DFT results

| compound | symmetry | system | theory | result |
|---|---|---|---|---|
| Pt1 Zn3 | No. 12 | neutral Pt on the Zn site (PtZn) (site 3 of 3), supercell of 32 atoms | DFT-r2SCAN | mean outward shift of the defect site's first shell of neighbours 0.012 Å; largest shift of a host atom 0.112 Å |
| Ag3 In1 La3 | No. 2 | Pb-on-Ag substitution (PbAg) (next to 1 Ag, 1 In and 7 La), 1/12 substitution | DFT-HSE06 | substitution energy -1.0 eV |
| Br3 Cd1 Cl3 Rb1 Sb1 | No. 1 | - | DFT-r2SCAN | density 3.499 g/cm³; mean distance to the nearest neighbour 2.759 Å; lattice constant a 7.023 Å; lattice constant b 7.063 Å; lattice constant c 7.320 Å; mean distance from Cl to its 2 nearest neighbours 2.662 Å |
| Ca3 Cu1 In3 Si2 | No. 189 | - | PET-OMat-S (machine-learned potential) | elastic constant C44 41.94 GPa; Poisson's ratio (Hill average) 0.211; longitudinal speed of sound in a polycrystal 4.599 km/s; transverse speed of sound in a polycrystal 2.782 km/s; elastic Debye temperature 322.8 K |
| akimotoite (magnesium metasilicate) | No. 148 | In-on-Si substitution (InSi), 1/8 substitution | r2SCAN+D3(BJ)-ATM | substitution energy 6.9 eV |
| MnSe2O5 | C2/c | (001) surface, 7.6 Å film | r2SCAN+rVV10 | ionization energy 5.2 eV |
| MnRuCoSn | F-43m | (110) surface, 4.3 Å film | DFT-PBEsol | work function 4.5 eV |
| Fe1 N1 Ni2 Pd1 | No. 123 | Zn-on-Fe substitution (ZnFe), 1/6 substitution | vdW-DF2 | density of states within about 0.4 eV of the Fermi level 0.992 states/eV per atom; spin polarisation near the Fermi level -34.83 %; net spin moment of the cell 18.3 μB; largest spin moment on one atom 2.639 μB |